low-density amorphous InGaZnO4 (5.24 g/cm³), O atom (bonded to 1 In and 2 Ga; 2.41 Å from the defect) at an O vacancy (charge 0; the missing O was bonded to 2 In, 1 Ga and 1 Zn; nearest metals Ga at 1.6 Å, Zn at 1.7 Å, In at 2.5 Å, In at 3.2 Å and Ga at 3.8 Å)
functional: r2SCAN
remark: not checked against measurements; a learned potential made the glass; with the core hole its sign may differ
initial-state chemical shift of the O 1s binding energy from its mean in the defect-free film: 0.20 eV
O 1s binding energy shift in the initial-state approximation, relative to the same atom without the defect: -0.05 eV